Task: estimate the r2SCAN result for Sc$_{10}$Ti$_{13}$N$_{27}$ in C2/m, no. 12.
Answer: rigidity modulus 148 GPa and elastic modulus (E) 357 GPa

Task: estimate the PBEsol result for NbVCo in Imma, no. 74.
Answer: rigidity modulus 93 GPa and elastic modulus (E) 245 GPa

Task: estimate the r²SCAN+U result for NiMnO$_3$ in Pnna, no. 52.
Answer: rigidity modulus 83 GPa and elastic modulus (E) 210 GPa

Q: What does r²SCAN+rVV10 give for Sr$_2$AuHgGeAs in Pmma, no. 51?
A: The rigidity modulus is 35 GPa and the elastic modulus (E) is 88 GPa.

Task: estimate the r2SCAN result for AgMg2(PO4)2 in P21/c.
Answer: rigidity modulus 47 GPa and elastic modulus (E) 120 GPa

Q: What does r²SCAN+rVV10 give for GeBi in P-3m1?
A: The rigidity modulus is 20.3 GPa and the elastic modulus (E) is 51.3 GPa.

Q: What does r2SCAN give for Ti$_2$Ni$_9$Si in R$\bar{3}$m, no. 166?
A: The rigidity modulus is 94 GPa and the elastic modulus (E) is 246 GPa.

Task: estimate the r2SCAN result for Fe$_3$TiN$_4$ in I$\bar{4}$2m, no. 121.
Answer: rigidity modulus 61 GPa and elastic modulus (E) 162 GPa

Q: What does r2SCAN give for Mn$_6$Si$_2$B in P$\bar{6}$2m, no. 189?
A: The rigidity modulus is 104 GPa and the elastic modulus (E) is 248 GPa.

Task: estimate the r2SCAN result for La$_{20}$Mn$_8$AgC$_{12}$Sb$_7$ in Fm$\bar{3}$m, no. 225.
Answer: rigidity modulus 40 GPa and elastic modulus (E) 99 GPa

Q: What does r2SCAN give for ZrFe in Cmcm, no. 63?
A: The rigidity modulus is 22 GPa and the elastic modulus (E) is 61 GPa.

Task: estimate the r2SCAN result for Be$_4$SiP$_4$ in P6$_3$mc, no. 186.
Answer: rigidity modulus 68 GPa and elastic modulus (E) 159 GPa

Q: What does r²SCAN+U give for LiCr$_2$NbVO$_8$ in Cc, no. 9?
A: The rigidity modulus is 62 GPa and the elastic modulus (E) is 156 GPa.

Task: estimate the r2SCAN result for Ba$_4$TiIr$_2$O$_{12}$ in R$\bar{3}$m, no. 166.
Answer: rigidity modulus 65 GPa and elastic modulus (E) 165 GPa

Q: What does r2SCAN give for Mn$_4$Rh$_2$AlGe in I4mm, no. 107?
A: The rigidity modulus is 59 GPa and the elastic modulus (E) is 151 GPa.

Task: estimate the r²SCAN+U result for MgV$_4$O$_5$ in C2/m, no. 12.
Answer: rigidity modulus 112 GPa and elastic modulus (E) 277 GPa

Task: estimate the PBEsol result for V$_6$Sn$_2$C in P$\bar{3}$m1, no. 164.
Answer: rigidity modulus 41 GPa and elastic modulus (E) 114 GPa

Task: estimate the r2SCAN result for AlVN$_2$ in P6$_3$/mmc, no. 194.
Answer: rigidity modulus 266 GPa and elastic modulus (E) 621 GPa

Q: What does r²SCAN+U give for Ga$_2$Mo$_4$O$_9$ in P$\bar{3}$, no. 147?
A: The rigidity modulus is 72 GPa and the elastic modulus (E) is 194 GPa.

Task: estimate the r²SCAN+rVV10 result for Mg$_2$Cd$_3$S$_5$ in Cmc2$_1$, no. 36.
Answer: rigidity modulus 18 GPa and elastic modulus (E) 48 GPa

Q: What does r2SCAN give for ZnAl$_2$S$_4$ in R32, no. 155?
A: The rigidity modulus is 12 GPa and the elastic modulus (E) is 33 GPa.

Task: estimate the r2SCAN result for BCN in R$\bar{3}$m, no. 166.
Answer: rigidity modulus 93 GPa and elastic modulus (E) 224 GPa

Task: estimate the r2SCAN result for TaMn in R-3m.
Answer: rigidity modulus 99 GPa and elastic modulus (E) 245 GPa

Q: What does r2SCAN give for NbSi2N4 in P63/mmc?
A: The rigidity modulus is 79 GPa and the elastic modulus (E) is 189 GPa.

Q: What does r2SCAN give for LiTiMoS4 in Imma?
A: The rigidity modulus is 23 GPa and the elastic modulus (E) is 61 GPa.

Task: estimate the r2SCAN result for Ca2ThTe4 in Cmmm.
Answer: rigidity modulus 18 GPa and elastic modulus (E) 44 GPa

Q: What does r²SCAN+U+rVV10 give for NiFe$_5$In$_6$O$_{18}$ in P$\bar{6}$2m, no. 189?
A: The rigidity modulus is 56 GPa and the elastic modulus (E) is 152 GPa.

Task: estimate the r2SCAN result for cubic perovskite SrTcO$_3$.
Answer: rigidity modulus 96 GPa and elastic modulus (E) 246 GPa

Task: estimate the r2SCAN result for L12 FeNi$_3$.
Answer: rigidity modulus 105 GPa and elastic modulus (E) 270 GPa

Q: What does r²SCAN+rVV10 give for 2H-WSeS?
A: The rigidity modulus is 41 GPa and the elastic modulus (E) is 99 GPa.

Q: What does r²SCAN+U give for CuFe$_2$O$_4$ in P$\bar{1}$, no. 2?
A: The rigidity modulus is 49 GPa and the elastic modulus (E) is 133 GPa.
In the lab, CuFe2O4 (phase not stated) shows a Young's modulus of 150 GPa (298 K, approximate).

Task: estimate the r2SCAN result for RaCdO$_2$ in I4/mcm, no. 140.
Answer: rigidity modulus 33 GPa and elastic modulus (E) 86 GPa